| Compound | Space group | Case | Method | Remark | Surface energy [J/m2] | observed |
|---|---|---|---|---|---|---|
| InGaAl2N4 (11-20) surface | P3m1, no. 156 | 4.8 Å film | PET-MAD-S 1.6 (machine-learned potential) | - | 1.9 | - |
| silver gallium telluride (110) surface | I-42d, no. 122 | 6.7 Å film | DFT (PBEsol) | - | 0.3 | - |
| Na3HF2 | C2/m | (100) surface, 10.0 Å film | PW91 | doubtful: it includes the strain energy of another functional's geometry | 0.5 | - |
| SrCu2Sb2 (100) surface | P4/nmm, no. 129 | 9.0 Å film | r2SCAN meta-GGA | doubtful: it includes the strain energy of another functional's geometry | 0.6 | - |
| In2GaP3 (100) surface | I-4m2, no. 119 | 6.1 Å film | PET-OMat-S (machine-learned potential) | - | 0.7 | - |
| wurtzite lithium chloride (10-10) surface | - | 10.2 Å film | DFT-LDA | doubtful: it includes the strain energy of another functional's geometry | 0.3 | - |
| CdHgZnTe3 (010) surface | Cm, no. 8 | 9.2 Å film | DFT (PBEsol) | doubtful: it includes the strain energy of another functional's geometry | 0.2 | - |
| scheelite-type CaMoO4 | I41/a | (001) surface, 8.5 Å film | DFT (PBE) | doubtful: it includes the strain energy of another functional's geometry | 0.4 | - |
| WMoN (11-20) surface | R3m, no. 160 | 7.2 Å film | MACE-MPA-0 (machine-learned potential) | - | 2.3 | - |
| CGeSi4 (010) surface | Imm2, no. 44 | 7.2 Å film | DFT (PBEsol) | - | 1.1 | - |
| SiC | P3m1 | (11-20) surface, 9.3 Å film | non-SCC DFTB (tight binding) | - | 2.4 | SiC (hexagonal, P63mc): mean surface energy 3 J/m² |
| dimanganese phosphide (10-10) surface | P-62m, no. 189 | 5.2 Å film | DFT (PBEsol) | - | 2.4 | - |